crystal  space group  case  functional  remark  result
NiSi  Pmmn  neutral Si vacancy, nickel-rich, 32 atoms/cell  SevenNet-0 (machine-learned potential)  doubtful: it relaxed to a cell whose proportions differ from the given one's by over 8%  formation energy E_f 0.24 eV
In5Sb4Bi (1 0 0) surface  Imm2  film thickness 9.3 Å  DFT-PBEsol  -  CBM depth below vacuum 3.87 eV